Calculated properties

We ran r²SCAN on Li3Hg2In3S8 (P-4, No. 81) and found that its average volume per atom is 24 Å³ per atom. When a Ti3CN2(100) slab (P4/nmm, No. 129) (thickness t = 7.5 Å) is calculated with PBEsol, the surface formation energy is 3.3 J m⁻². We ran PBEsol on Mg substituting for Na in Na4TcO5 (I4) (1 in 12) (remark: doubtful: the cells may be in different spin or electronic states, so their differences needn't come from the stated change) and found that its density of states within about 0.4 eV of the Fermi energy is 0.490 states/eV per atom. When Ba2Sr2Ca3 (P-1, No. 2) is calculated with HSE06, the density of states within about 0.2 eV of the Fermi energy is 1.054 states/eV per atom. We ran LDA on a SrGeOSe2(100) slab (P212121, No. 19) (thickness t = 9.3 Å) and found that its calculated bandgap is 1.8 eV. In the lab, bulk SrGeOSe2 (orthorhombic, P212121) shows a band gap of 3.16 eV. We ran SevenNet-0+D3(BJ) (machine-learned potential) on Mg2HfTiO6 (R3) and found that its G_Hill is 76.64 GPa, its aggregate Young's modulus Y (VRH) is 199.6 GPa, its elastic stiffness constant C11 is 283.9 GPa, its elastic stiffness constant C12 is 129.3 GPa, its elastic stiffness constant C13 is 108.3 GPa and its elastic stiffness constant C33 is 258.4 GPa. We ran vdW-DF on a neutral Se antisite on the Te site in Ge4Se3Te (Pm, No. 6) (32-site supercell, all Δμ = 0 relative to the elemental phases) (remark: doubtful: it includes the strain energy of another functional's geometry) and found that its energy of formation is -0.7 eV. When Na at the Ti position (15-fold site) in Ti5Si3 (pentatitanium trisilicide) (P63/mcm, No. 193) (sublattice concentration 1/20) is calculated with BLYP (remark: doubtful: it includes the strain energy of another functional's geometry), the ΔE_sub is 2.2 eV. When Li9BiSb2 (Immm, No. 71) is calculated with HSE06, the calculated bandgap is 1.0 eV. When a CaPtGeSi2(100) slab (I4mm, No. 107) (thickness t = 12.8 Å) is calculated with HSE06, the workfunction is 4.2 eV. When Al2O3 (aluminum(III) oxide) (P21/c, No. 14) is calculated with rVV10 (remark: doubtful: it includes the strain energy of another functional's geometry), the E_form is -3.2 eV per atom. Measurements on Al2O3 (α, R-3c) find a formation enthalpy of -1669.8 kJ/mol, or -3.4613 eV/atom (298 K). When Hf substituting for Bi in Ca2BiSbO6 (R3) (1 in 4) is calculated with r²SCAN, the unit-cell parameter a is 5.723 Å, the lattice constant c is 14.77 Å, the average distance from the impurity site to the 6 nearest atoms is 2.135 Å and the volume change per atom is -1.770 %. When an IrCo(010) slab (Pnma, No. 62) (thickness t = 8.4 Å) is calculated with r²SCAN+rVV10, the density of states within about 0.2 eV of the Fermi energy is 1.188 states/eV per atom, the spin polarisation near the Fermi level is -8.28 % and the maximum atom-resolved spin moment is 2.043 μB. When a Ti4CuAl3(11-20) slab (R3m, No. 160) (thickness t = 7.1 Å) is calculated with r²SCAN, the density of states within about 0.2 eV of the Fermi energy is 0.872 states/eV per atom. When orthorhombic Ba2SiO4 (Pnma) is calculated with PBEsol, the calculated maximum gap around the Fermi energy is 4.850 eV and the calculated E_LUMO − E_HOMO is 4.850 eV. We ran PBEsol on Rb2Na2Cd2Te3Se (Pm, No. 6) (remark: doubtful: the cell and its end members may not have kept one structure) and found that its mixing energy relative to RbNaCdTe2 and RbNaCdSe2 in the P2/m structure is 3.044 meV per atom. When a neutral N vacancy in Ti4SbN2S (P-6m2) (32-atom cell, from the pure elements) is calculated with PBEsol, the energy of formation is 4.2 eV. When the (110) surface of Sc6N5 (C2/m) (13.6 Å film) is calculated with PBEsol, the workfunction is 2.9 eV. We ran r²SCAN on NaCdPS4 (I-4, No. 82) (remark: doubtful: it includes the strain energy of another functional's geometry) and found that its E_form is -0.7 eV per atom. We ran PET-OMat-S (machine-learned potential) on a neutral N self-interstitial in carbon nitride imide (HC2N3) (48-site supercell, all Δμ = 0 relative to the elemental phases) and found that its energy of formation is 6.7 eV. When a CaCuAl(100) slab (Pnma, No. 62) (thickness t = 10.5 Å) is calculated with r²SCAN, the surface formation energy is 1.1 J m⁻². We ran r²SCAN+rVV10 on Mn at the Mg position in antifluorite magnesium methanide (sublattice concentration 1/32) and found that its total spin moment per cell is 5 μB and its maximum atom-resolved spin moment is 4.035 μB. When CuTa2O6 (copper(II) tantalate) (Imm2, No. 44) is calculated with r²SCAN+rVV10, the calculated maximum gap around the Fermi energy is 1.509 eV and the calculated E_LUMO − E_HOMO is 1.108 eV. In experiments on CuTa2O6 (phase not stated), the band gap is 2.4 eV (approximate). We ran SOGGA on In substituting for Cu (site 2 of 2) in Cu3AsS4 (Pmn21) (1 in 12) and found that its density of states within about 0.4 eV of the Fermi energy is 0.359 states/eV per atom.